Simulation summary

Compound, Space group, Case, lab value, Functional, Calculated band-gap energy [eV]
ordered Ba0.5Sr0.5Nb2O6, "P2/m, monoclinic", "(100) in-plane biaxial strain of +2.4%, no out-of-plane cell relaxation", "unstrained Ba0.5Sr0.5Nb2O6 (alloy, P4bm): optical gap = 3.4 eV (indirect, with tail to 2.6 eV, photoelectrolysis quantum efficiency)", HSE, 3.9
Au7Pd2In2, "Immm, orthorhombic", -, -, GGA-PBEsol, 0.0